Simulation summary

| formula | space group | method | magnitude of the Ti quadrupole coupling constant [MHz] | frequency of the uppermost Ti NQR line [MHz] |
|---|---|---|---|---|
| Zr2TiZn5 | I4/mmm, #139 | r2SCAN meta-GGA | 18.7 | 4.02 |